Calculations on AlCo2Nb (space group P4/mmm) with MACE-MPA-0 (machine-learned potential) yield a volume of 13.0 Å³ per atom.
Calculations on HfNiGe (space group F-43m) (-2.4% biaxial strain in the (001) plane) with LDA (VWN) yield a calculated smallest direct gap of 1.041 eV.